Simulation summary

At the r2SCAN + spin-orbit coupling level, LaRh3B2 [#191] (r2SCAN structure) shows a resistivity–mean free path product for transport along a, constant-λ approximation of 22.0 ×10⁻¹⁶ Ω m², a c-axis ρ₀λ figure of merit in the constant-mean-free-path approximation of 5.36 ×10⁻¹⁶ Ω m² and a resistivity times electron mean free path (same λ for all states, from the directional mean of the conductivity) of 10.8 ×10⁻¹⁶ Ω m².
At the LAK level, LaZn4 [#63] (r2SCAN structure, axes c < a < b) shows a resistivity–mean free path product for transport along a, constant-λ approximation of 19.4 ×10⁻¹⁶ Ω m², a (ρ₀λ)_b, constant mean free path of 19.1 ×10⁻¹⁶ Ω m², a c-axis ρ₀λ figure of merit in the constant-mean-free-path approximation of 14.6 ×10⁻¹⁶ Ω m² and a resistivity times electron mean free path (same λ for all states, from the directional mean of the conductivity) of 17.4 ×10⁻¹⁶ Ω m².
At the r2SCAN level, YPd2O4 [#88] (r2SCAN structure) shows a resistivity–mean free path product for transport along a, constant-λ approximation of 18.1 ×10⁻¹⁶ Ω m², a c-axis ρ₀λ figure of merit in the constant-mean-free-path approximation of 932 ×10⁻¹⁶ Ω m² and a resistivity times electron mean free path (same λ for all states, from the directional mean of the conductivity) of 26.9 ×10⁻¹⁶ Ω m².
According to r2SCAN (VASP), beta1-NiZn (remark: not checked against measurements) has a resistivity–mean free path product for transport along a, constant-λ approximation of 13.7 ×10⁻¹⁶ Ω m², a c-axis ρ₀λ figure of merit in the constant-mean-free-path approximation of 6.30 ×10⁻¹⁶ Ω m² and a directionally averaged resistivity–mean free path product, constant-λ approximation of 9.85 ×10⁻¹⁶ Ω m².
According to HSE06, cubic Laves phase LaIr2 (r2SCAN structure) has a product of bulk resistivity and electron mean free path, ρ₀λ, for constant mean free path of 30.7 ×10⁻¹⁶ Ω m².
At the HSE06 level, SrPd2Sb2 [P4/nmm] (r2SCAN structure) shows a resistivity–mean free path product for transport along a, constant-λ approximation of 14.2 ×10⁻¹⁶ Ω m², a c-axis ρ₀λ figure of merit in the constant-mean-free-path approximation of 52.7 ×10⁻¹⁶ Ω m² and a resistivity times electron mean free path (same λ for all states, from the directional mean of the conductivity) of 18.8 ×10⁻¹⁶ Ω m².
According to r2SCAN + spin-orbit coupling, θ-CuAl2 [#140] (remark: not checked against measurements) has a resistivity–mean free path product for transport along a, constant-λ approximation of 8.43 ×10⁻¹⁶ Ω m², a c-axis ρ₀λ figure of merit in the constant-mean-free-path approximation of 6.83 ×10⁻¹⁶ Ω m² and a directionally averaged resistivity–mean free path product, constant-λ approximation of 7.82 ×10⁻¹⁶ Ω m².
According to LAK, LuRu [#221] (r2SCAN structure) has a product of bulk resistivity and electron mean free path, ρ₀λ, for constant mean free path of 7.31 ×10⁻¹⁶ Ω m².
According to r2SCAN, CaPdSi [#14] (r2SCAN structure, axes b < a < c) has a resistivity times electron mean free path (same λ for all states, from the directional mean of the conductivity) of 26.3 ×10⁻¹⁶ Ω m².
At the r2SCAN level, CaPdSn [#62] (r2SCAN structure, axes b < a < c) shows a resistivity–mean free path product for transport along a, constant-λ approximation of 29.4 ×10⁻¹⁶ Ω m², a (ρ₀λ)_b, constant mean free path of 17.3 ×10⁻¹⁶ Ω m², a c-axis ρ₀λ figure of merit in the constant-mean-free-path approximation of 17.4 ×10⁻¹⁶ Ω m² and a resistivity times electron mean free path (same λ for all states, from the directional mean of the conductivity) of 20.1 ×10⁻¹⁶ Ω m².
At the HSE06 level, Na2AuSn3 [#194] (r2SCAN structure) shows a resistivity–mean free path product for transport along a, constant-λ approximation of 75.1 ×10⁻¹⁶ Ω m², a c-axis ρ₀λ figure of merit in the constant-mean-free-path approximation of 79.3 ×10⁻¹⁶ Ω m² and a resistivity times electron mean free path (same λ for all states, from the directional mean of the conductivity) of 76.5 ×10⁻¹⁶ Ω m².
According to r2SCAN + spin-orbit coupling, beta-YAl3 (r2SCAN structure) has a resistivity–mean free path product for transport along a, constant-λ approximation of 19.8 ×10⁻¹⁶ Ω m², a c-axis ρ₀λ figure of merit in the constant-mean-free-path approximation of 17.9 ×10⁻¹⁶ Ω m² and a resistivity times electron mean free path (same λ for all states, from the directional mean of the conductivity) of 19.1 ×10⁻¹⁶ Ω m².
At the r2SCAN level, ZrNi2 [#227] (r2SCAN structure) (remark: the lattice has imaginary phonons at 295 K in one or more functionals) shows a product of bulk resistivity and electron mean free path, ρ₀λ, for constant mean free path of 10.7 ×10⁻¹⁶ Ω m².
At the PBEsol level, C15 HfW2 [#227] (r2SCAN structure) shows a product of bulk resistivity and electron mean free path, ρ₀λ, for constant mean free path of 15.0 ×10⁻¹⁶ Ω m².
According to RPBE, ScNi2Si2 [#139] (remark: not checked against measurements) has a resistivity–mean free path product for transport along a, constant-λ approximation of 11.8 ×10⁻¹⁶ Ω m², a c-axis ρ₀λ figure of merit in the constant-mean-free-path approximation of 6.69 ×10⁻¹⁶ Ω m² and a directionally averaged resistivity–mean free path product, constant-λ approximation of 9.40 ×10⁻¹⁶ Ω m².
At the r2SCAN level, La3TlC [#221] (r2SCAN structure) shows a product of bulk resistivity and electron mean free path, ρ₀λ, for constant mean free path of 34.6 ×10⁻¹⁶ Ω m².
According to PBEsol, Ru (r2SCAN structure) has a resistivity–mean free path product for transport along a, constant-λ approximation of 5.17 ×10⁻¹⁶ Ω m², a c-axis ρ₀λ figure of merit in the constant-mean-free-path approximation of 3.82 ×10⁻¹⁶ Ω m² and a resistivity times electron mean free path (same λ for all states, from the directional mean of the conductivity) of 4.62 ×10⁻¹⁶ Ω m².
According to HSE06, MoPt2Si3 [Pmc21] (r2SCAN structure, axes a < c < b) has a resistivity–mean free path product for transport along a, constant-λ approximation of 20.7 ×10⁻¹⁶ Ω m², a (ρ₀λ)_b, constant mean free path of 52.6 ×10⁻¹⁶ Ω m², a c-axis ρ₀λ figure of merit in the constant-mean-free-path approximation of 18.9 ×10⁻¹⁶ Ω m² and a resistivity times electron mean free path (same λ for all states, from the directional mean of the conductivity) of 24.9 ×10⁻¹⁶ Ω m².
At the HSE06 level, YCo2Si2 [I4/mmm] (r2SCAN structure) shows a resistivity–mean free path product for transport along a, constant-λ approximation of 22.6 ×10⁻¹⁶ Ω m², a c-axis ρ₀λ figure of merit in the constant-mean-free-path approximation of 10.1 ×10⁻¹⁶ Ω m² and a resistivity times electron mean free path (same λ for all states, from the directional mean of the conductivity) of 16.0 ×10⁻¹⁶ Ω m².
At the PBEsol level, LaCu2 [#191] (r2SCAN structure) shows a resistivity–mean free path product for transport along a, constant-λ approximation of 9.85 ×10⁻¹⁶ Ω m², a c-axis ρ₀λ figure of merit in the constant-mean-free-path approximation of 16.2 ×10⁻¹⁶ Ω m² and a resistivity times electron mean free path (same λ for all states, from the directional mean of the conductivity) of 11.3 ×10⁻¹⁶ Ω m².
According to LAK, Zr3O [#182] (r2SCAN structure) has a resistivity–mean free path product for transport along a, constant-λ approximation of 38.4 ×10⁻¹⁶ Ω m², a c-axis ρ₀λ figure of merit in the constant-mean-free-path approximation of 12.1 ×10⁻¹⁶ Ω m² and a resistivity times electron mean free path (same λ for all states, from the directional mean of the conductivity) of 22.3 ×10⁻¹⁶ Ω m².
At the PBEsol level, Hf3Ni4Ge4 [#71] (r2SCAN structure, axes a < b < c) shows a resistivity–mean free path product for transport along a, constant-λ approximation of 27.6 ×10⁻¹⁶ Ω m², a (ρ₀λ)_b, constant mean free path of 38.2 ×10⁻¹⁶ Ω m², a c-axis ρ₀λ figure of merit in the constant-mean-free-path approximation of 62.5 ×10⁻¹⁶ Ω m² and a resistivity times electron mean free path (same λ for all states, from the directional mean of the conductivity) of 38.3 ×10⁻¹⁶ Ω m².
According to r2SCAN, CsAgCl3 [#139] (r2SCAN structure) (remark: without dispersion, so weakly bound layers or chains may lie too far apart) has a resistivity–mean free path product for transport along a, constant-λ approximation of 53.4 ×10⁻¹⁶ Ω m², a c-axis ρ₀λ figure of merit in the constant-mean-free-path approximation of 136 ×10⁻¹⁶ Ω m² and a resistivity times electron mean free path (same λ for all states, from the directional mean of the conductivity) of 67.0 ×10⁻¹⁶ Ω m².
At the HSE06 level, Re3As7 [Im-3m] (r2SCAN structure) shows a product of bulk resistivity and electron mean free path, ρ₀λ, for constant mean free path of 115 ×10⁻¹⁶ Ω m².